Computed values

Within r2SCAN, the TmNiC2 (011) surface (Amm2) (Ni-terminated, with C beneath) is found to have an electron work function of 3.71 eV.
Within r2SCAN, L21 AlCo<sub>2</sub>Mn(110) surface (terminated by AlCo2Mn over AlCo2Mn) is found to have an electron work function of 4.73 eV.
As<sub>3</sub>Mn<sub>4</sub>(20-1) surface (C2/m, monoclinic) (terminated by Mn over As) was studied in r2SCAN, where its electron work function equals 4.61 eV.
Within r2SCAN, N<sub>5</sub>Ta<sub>4</sub>(110) surface (I4/m, tetragonal) (terminated by N over Ta) is found to have an electron work function of 3.60 eV.
Within r2SCAN, the (0001) surface of ScPtSn (P-62c) (ending in half a plane of Pt over Sc3Pt) is found to have an electron work function of 3.49 eV.
Al<sub>5</sub>Co<sub>6</sub>Si(010) surface (Cmmm, orthorhombic) (terminated by Co<sub>2</sub>Al<sub>2</sub> over Co<sub>2</sub>AlSi) was studied in r2SCAN, where its electron work function equals 4.88 eV.
Within r2SCAN, C15 HfMo<sub>2</sub>(100) surface (terminated by 2 Mo over Hf) is found to have an electron work function of 3.66 eV.
OPrSbZn(001) surface (P4/nmm, tetragonal) (terminated by half a layer of Zn over Sb) was studied in r2SCAN, where its electron work function equals 4.66 eV.
GaRhRuTi(111) surface (F-43m, cubic) (terminated by half a layer of Ti over Ru) was studied in r2SCAN, where its electron work function equals 3.40 eV.
Bi<sub>10</sub>Se<sub>3</sub>(0001) surface (R-3m, rhombohedral) (terminated by Se over Bi) was studied in r²SCAN+rVV10, where its electron work function equals 5.12 eV.
the HoNi2Ge2 (103) surface (I4/mmm) (Ni-terminated, with Ge beneath) was studied in r2SCAN, where its electron work function equals 4.27 eV.
Within r2SCAN, the (100) surface of CuAl2O4 (Fd-3m) (ending in Cu over 2 O) is found to have an electron work function of 5.52 eV.
Within r2SCAN, MAX-phase CGaTi<sub>2</sub>(0001) surface (terminated by Ti over C) is found to have an electron work function of 4.74 eV.
AgAl<sub>3</sub>Ca<sub>3</sub>Ge<sub>2</sub>(0001) surface (P-62m, hexagonal) (terminated by Al<sub>3</sub>Ge<sub>2</sub> over Ca<sub>3</sub>Ag) was studied in r2SCAN, where its electron work function equals 4.99 eV.
Within r2SCAN, In<sub>7</sub>Pt<sub>3</sub>(100) surface (Im-3m, cubic) (terminated by half a layer of In over PtIn<sub>4</sub>) is found to have an electron work function of 4.27 eV.
Pd<sub>3</sub>Te<sub>4</sub>(001) surface (C2/m, monoclinic) (terminated by half a layer of Pd over Te) was studied in r2SCAN, where its electron work function equals 4.80 eV.
Within r2SCAN, ScSn<sub>2</sub>YZn<sub>2</sub>(10-10) surface (P6<sub>3</sub>/mmc, hexagonal) (terminated by 0.5 Sc (out of YSc) over Zn (out of ZnSn), Sn (out of ZnSn), YSc<sub>0.5</sub> (out of YSc) and ZnSn) is found to have an electron work function of 3.48 eV.
The (100) surface of Ca3Ni4In4 (I-43m) (ending in 2 In over 2 Ni) was studied in r2SCAN, where its electron work function equals 4.15 eV.
AlGeLaZn<sub>2</sub>(001) surface (P4/nmm, tetragonal) (terminated by half a layer of La over Ge) was studied in r2SCAN, where its electron work function equals 2.73 eV.
Ga<sub>2</sub>MgRu<sub>2</sub>(210) surface (P4/mbm, tetragonal) (terminated by Mg over Ga) was studied in r2SCAN, where its electron work function equals 3.82 eV.
The (001) surface of WMoNiB2 (Imm2) (ending in NiB2 over Mo) was studied in r2SCAN, where its electron work function equals 5.17 eV.
Within r2SCAN, Cu<sub>9</sub>La<sub>2</sub>Mn<sub>3</sub>P<sub>7</sub>(10-10) surface (P-6, hexagonal) (terminated by Cu over P) is found to have an electron work function of 3.11 eV.
Within r2SCAN, Se<sub>2</sub>Yb(001) surface (P4/nmm, tetragonal) (terminated by Se over Yb) is found to have an electron work function of 5.96 eV.
Within r2SCAN, B<sub>2</sub>C<sub>2</sub>Er(100) surface (P4/mbm, tetragonal) (terminated by Er over B) is found to have an electron work function of 2.89 eV.